Compound  Symmetry  System  Theory  Remark  Maximum long-time d-shell magnetic moment in the paramagnetic phase [Bohr magnetons]  Largest instantaneous d-shell moment m<sub>inst</sub> [Bohr magnetons]
Sr2CrNbO6  C2/m  neutral O interstitial, 30-atom cell  PBEsol+DMFT  not the ground state  2.881  3.042